DFT results

Task: estimate the r2SCAN result for Sr2MnPt4Si3 (P-4m2).
Answer: largest sphere-integrated spin magnetisation 3.89 Bohr magnetons

Q: What does r2SCAN+U give for FeSiO3 (P21/c)?
A: The largest sphere-integrated spin magnetisation is 3.48 Bohr magnetons and the energy difference E_non-AM − E_AM between the most stable non-altermagnetic and altermagnetic orders is -3.6 meV per magnetic atom.